Calculated properties

Si(110) with adsorbed H covering the rest of the surface, band of the bend of SiH bonded to three Si (mixed with the bend of SiH bonded to Ge and two Si; 2 modes per cell) at the reacting site after the step SiH2Cl2(g) → SiHCl2* + H* (at two bonded surface atoms (bare Ge and bare Ge)), 1.3 nm² per periodic cell
functional: rev-vdW-DF2
remark: the product may have lower forms
harmonic vibrational frequency (intensity-weighted average): 614 cm-1